Computed values

Within r²SCAN+U, hexagonal Rb4Cu6O5 (P-62c, No. 190) is found to have a formation energy of -1.00 eV/atom.
trigonal Cu5Sc3Se7 (P3, No. 143) was studied in r²SCAN+rVV10, where its formation energy equals -1.03 eV/atom.